Formula & Space group & System & Theory & κC/(κP + κC) at 300 K (phonon BTE, ML potential) [%] & Relative contribution of four-phonon processes to the scattering of heat-carrying modes at 300 K, from the Boltzmann transport equation with a machine-learned potential [%] & MLIP-BTE mean free path Λ50 at 50% thermal conductivity accumulation at 300 K [nm] & BTE-calculated a-axis lattice thermal conductivity κL at T = 300 K using a machine learning potential (MLP) [W/m·K] & κL along b at 300 K (BTE, MLIP) [W/m·K] & Lattice thermal conductivity along the c axis at 300 K (BTE, MLIP) [W/m·K] \\
\hline
B2BaO6V & R-3, rhombohedral & temperature: 300 & Boltzmann equation in PET-OMat, on a structure that the potential relaxed and DFT didn't & 19.66 & 17.1 & 2.6 & 2.81 & 2.81 & 1.45 \\
Al3GaN4 & P-4m2, tetragonal & temperature: 300, grain: 20 & Boltzmann equation in PET-MAD, on a structure that the potential relaxed and DFT didn't & 0.00 & 2.0 & 164.9 & 144.72 & 144.72 & 77.44 \\
BaLa2O6Th & P-3m1, trigonal & temperature: 300 & Boltzmann equation in PET-MAD, on a structure that the potential relaxed and DFT didn't & 16.07 & 15.0 & 5.6 & 2.84 & 2.84 & 2.03 \\
NiO2Pd & Pmmm, orthorhombic & temperature: 300 & Boltzmann equation in PET-MAD, on a structure that the potential relaxed and DFT didn't & 0.05 & 5.3 & 175.4 & 127.72 & 98.68 & 98.88 \\
GeO3Sr & C2/c, monoclinic & temperature: 300 & Boltzmann equation in PET-MAD, on a structure that the potential relaxed and DFT didn't & 19.18 & 7.3 & 23.5 & 1.79 & 1.84 & 2.23 \\
Ga5Sb4P & I-4 & temperature: 300 & Boltzmann equation in PET-MAD, on a structure that the potential relaxed and DFT didn't & 0.34 & 10.0 & 392.9 & 19.11 & 19.11 & 18.28 \\
Mn2O6Ti & P-31m, trigonal & temperature: 300 & Boltzmann equation in PET-OMat, on a structure that the potential relaxed and DFT didn't & 5.00 & 8.0 & 15.8 & 9.69 & 9.69 & 8.25 \\
Ge10Pb3S3Te10 & R3, rhombohedral & temperature: 300 & Boltzmann equation in PET-MAD, on a structure that the potential relaxed and DFT didn't & 21.25 & 7.5 & 29.0 & 1.00 & 1.00 & 0.49 \\
Ag2MgSnTe4 & I-4, tetragonal & temperature: 300 & Boltzmann equation in PET-MAD, on a structure that the potential relaxed and DFT didn't & 5.83 & 27.3 & 61.4 & 1.22 & 1.22 & 1.23 \\
O9Si3TiTl2 & P6_3/m, hexagonal & temperature: 300 & Boltzmann equation in PET-MAD, on a structure that the potential relaxed and DFT didn't & 40.59 & 15.8 & 1.5 & 1.13 & 1.13 & 1.69 \\
CsCuO & I41/acd & temperature: 300 & Boltzmann equation in PET-MAD, on a structure that the potential relaxed and DFT didn't & 36.67 & 20.5 & 6.9 & 0.45 & 0.45 & 0.66 \\
Hf2K2N3O2Y & R-3m, rhombohedral & temperature: 300 & Boltzmann equation in PET-MAD, on a structure that the potential relaxed and DFT didn't & 3.14 & 12.1 & 15.8 & 10.87 & 10.87 & 2.06 \\